Calculated properties

crystal & symmetry & theory & remark & result \\
\hline
orthorhombic Zr2AsPS2 & Imm2 & r2SCAN & - & unscreened free-electron (Drude) plasma energy 1.59 eV; minimum principal-axis bare plasma energy ħω_p,min 0.76 eV; energy of the lowest plasmon mode 20.29 eV; solar absorptance αs (opaque) 58 %; T_vis of a 10 nm film 25 %; width of the hyperbolic region 0.28 eV \\
trigonal ScCuTe2 & P3m1 & r2SCAN+rVV10 & - & E_f -0.89 eV per atom \\
tetragonal Ir5Ti4Zr & P4/mmm & r2SCAN & - & E_f -0.94 eV per atom \\
tetragonal Ta4MnBa3O15 & P4/mbm & r2SCAN+U & - & effective mass of holes in the c direction 3.8 m₀ \\
monoclinic WHoO4Cl & C2/m & GW (G₀W₀@r2SCAN) & 4f levels left out & computed smallest direct band-gap energy Eg,dir 6.44 eV; quasiparticle weight at the valence band maximum 0.80; Z factor at the conduction band edge 0.82; computed electronic band gap Eg with SOC included 6.06 eV; computed lowest direct bandgap including spin-orbit interaction 6.39 eV \\
monoclinic RuLiF5 & C2/c & r2SCAN & - & mean Bader atomic volume of lithium 3.2 Å³; mean Bader atomic volume of ruthenium 10.7 Å³; mean Bader atomic volume of fluorine 15.1 Å³ \\
monoclinic C12H9N2O5PV & P21/m & r2SCAN+rVV10 & - & electron mass 16° off the [10−1] direction 1.6 m₀; electron mass 15° off the [101] direction 3.0 m₀; electron effective mass along the b axis 3.7 m₀ \\
tetragonal VCs2IBr5 & I4mm & r2SCAN+U+rVV10 & - & modulus of the V atomic spin moment with SO coupling 1.12 μB; net spin moment with SOC 1.02 μB per formula unit \\
LaCo6As4 & P-6m2 & r2SCAN & - & first-neighbor distance r(Co–As) 2.36 Å; first-neighbor distance r(La–As) 2.96 Å \\
C13H21Cl2FN2Pd & P-1 & r2SCAN+rVV10 & - & CB effective mass me* at 5° from the a* direction 4.4 m₀; effective electron mass at 15° to the c direction 8.7 m₀; electron effective mass at 2° from the b axis 23 m₀ \\
monoclinic CrSbBr6 & C2 & r2SCAN+U+rVV10 & - & net magnetization 0.00 μ_B/atom \\
triclinic U2Ca2O7 & P-1 & r2SCAN+U shifted to the HSE06 gap & - & E_onset (direct absorption, α = 1/μm) 3.43 eV; computed absorption threshold measured from the band-gap energy 0.61 eV; E_onset (direct absorption, α = 10/μm) 5.33 eV; α at 589 nm (direct transitions only) 0.00 per μm; η_max of an ideal 0.5 μm thick solar cell (direct transitions only) 1.9 % \\
LaNiC2 & Amm2 & r2SCAN & - & single-crystal elastic constant C11 200 GPa; single-crystal elastic constant C12 75.8 GPa; single-crystal elastic constant C13 79.9 GPa; single-crystal elastic constant C22 305 GPa; single-crystal elastic constant C23 115 GPa; single-crystal elastic constant C33 249 GPa \\
C16H14CdO7 & P-1 & r2SCAN+rVV10 shifted to the HSE06 gap & - & real part of the refractive index at 589 nm with the electric field 6° off the b axis 1.73; principal refractive index at 589 nm (33° from a) 1.79; refractive index at 33° from [001] at a wavelength of 589 nm 2.15 \\
hexagonal Nb9Ni2S6 & P-62m & r2SCAN & - & shear modulus of elasticity 57.9 GPa; elastic modulus (E) 151 GPa; Poisson's coefficient ν 0.30; ρ_calc 6.17 g/cm³; bulk modulus 126 GPa; universal anisotropy index A^U 0.18 \\
tetragonal ZnK2CsH5 & I4/mcm & r2SCAN + SOC & - & VB spin splitting 0.00 meV; spin-splitting parameter α of the valence band 0.00 eV Å; spin-splitting energy ΔE (CB) 0.00 meV; spin-splitting coefficient α for conduction electrons 0.00 eV Å \\